Simulation summary

r²SCAN+rVV10 predicts that InZr2S4 (space group P2/m) has a field gradient Vzz (In) of 3.47 ×10²¹ V/m², a field gradient's asymmetry (In) of 0.78, a quadrupole coupling size (In) of 64.8 MHz and a highest NQR line (In) of 10.2 MHz.
r²SCAN predicts that NbCo4In (space group F-43m, cubic) has a unscreened plasma energy of free electrons of 2.38 eV, a lowest plasmon of 15.15 eV, a plasmonic quality −ε1/ε2 at 633 nm of 0.06, a sunlight absorbed by an opaque piece of 38 %, a daylight through a 10 nm film of 21 % and a mean interband ε2 from 800 to 2500 nm of 61.